DFT results

Within r²SCAN, K on Al's site in wurtzite AlN (space group P63mc) (net spin 0 μB at charge 0 and 1 μB at charge -1) (remark: the spin is unsure; may be a broken-symmetry spin state; such values missed their lab check) is found to have an emission linewidth at 0 K for hole capture by the -1 charge state of 0.38 eV.
Magnesium replacing silicon neighboring beryllium replacing silicon (MgSi–BeSi) in 4H-silicon carbide (hh configuration (hexagonal Si site + hexagonal Si site), total magnetic moment 1 μB for q = -1 and 0 μB for q = -2, metastable configuration for q = -2) was studied in HISS (remark: the spin is unsure; such values missed their lab check), where its emission FWHM at 0 K for electron capture in charge state -1 equals 0.47 eV and its emission linewidth at 0 K for hole capture by the -2 charge state equals 0.41 eV.
Within DD-r2SCAN, calcium replacing gallium (CaGa) in monoclinic gallium oxide (6-fold O-coordinated Ga site, mean distance 2.00 Å, total magnetic moment 1 μB for q = 0 and 0 μB for q = -1) (remark: such values missed their lab check) is found to have an emission FWHM at 0 K for electron capture in charge state 0 of 0.59 eV.
Within HISS, an oxygen-site vacancy neighboring carbon replacing oxygen (VO–CO) in m-hafnium oxide (3-fold Hf-coordinated O site (mean distance 2.08 Å) and 3-fold Hf-coordinated O site (mean distance 2.08 Å), total magnetic moment 1 μB for q = +3 and 0 μB for q = +2, metastable configuration for q = +2) (remark: it has rearranged away from the named sites; one charge is never the lowest (negative U); such values missed their lab check) is found to have an emission FWHM at 0 K for electron capture in charge state +3 of 0.46 eV.